DFT results

## rhombohedral Mn₂Bi₂BaO₈ (R-3, #148)
r2SCAN results
highest spin moment of any atom: 2.760 Bohr magnetons

## spinel magnesium orthosilicate, uniaxial [110] strain of -2.4%, laterally clamped
PBEsol results
calculated lowest direct bandgap: 5.119 eV
experiment: unstrained Mg2SiO4 (forsterite, Pnma): optical gap 7.5 eV (single crystal, onset of absorption, possibly excitonic, band gap may be higher, optical transmission)

## monoclinic Ni₃PdGe₄ (Pm, #6), uniaxial strain ∥ [010]: +2%
PBE results
volume per atom: 14.5 Å³ per atom

## Hf2TiVO8 (C2/m)
PBE results
net magnetization: 0.08 μB per atom

## Co₂Cl₃Br₃, sheet
r2SCAN results
remark: doubtful
valence band maximum below the vacuum level: 7.21 eV

## monoclinic GeSiN₂O (Cc, #9)
SevenNet-0+D3(BJ) (machine-learned potential) results
volume per atom: 12.8 Å³ per atom

## orthorhombic In₄P₂AsSb (Pmm2, #25)
PBEsol results
formation energy per atom: -0.14 eV atom⁻¹

## monoclinic Mo₂Nb₂Hf₂C₅ (Cm, #8), (001) plane strained biaxially by +1.6%
r2SCAN results
electronic DOS in a window of about ±0.4 eV centered on the Fermi energy: 0.340 states/eV per atom
ΔE vs. the undeformed cell: 9.066 meV per atom
mean in-plane stress (negative in compression): 7.253 GPa

## orthorhombic AgNa₄Cl₅ (Immm, #71)
PBE results
volume per atom: 22.8 Å³ per atom

## tetragonal ZnMg₅S₆ (P4/mmm, #123)
PBEsol results
volumetric mass density: 3.068 g/cc
mean nearest-neighbor separation: 2.553 Å
a-axis length: 3.644 Å
cell parameter along the c axis: 15.46 Å
S-site bond length averaged over the 6 nearest neighbours: 2.577 Å

## fluorite-type MgF2 (Fm-3m)
PBEsol results
volumetric mass density: 3.438 g/cc
mean nearest-neighbor separation: 2.138 Å
a-axis length: 4.937 Å
Mg-site bond length averaged over the 8 nearest neighbours: 2.138 Å
experiment: MgF2 (sellaite, P42/mnm): density 3.15 g/cm³ (specific gravity)

## ScTaO4 (P-4m2)
HSE06 results
calculated energy band gap: 4.12 eV

## Mo (I4/mmm)
RPBE results
electronic DOS in a window of about ±0.4 eV centered on the Fermi energy: 0.952 states/eV per atom

## monoclinic MoW₃Si₈ (C2/m, #12), 10 GPa
PBEsol results
calculated energy band gap: 0.00 eV

## HfC (P-6m2)
PBE results
calculated energy band gap: 0.00 eV

## tetragonal AlGa₃ (P4/mmm, #123)
PBE results
formation energy per atom: 0.03 eV atom⁻¹